First-principles data

r²SCAN run on a-InGaZnO₄ with interstitial H, avg. over O sites with 1 O–In, 2 O–Ga and 1 O–Zn bonds (remark: a learned potential made the glass; not checked against measurements) finished: energy offset from the mean O site, q = +1 = 0.28 eV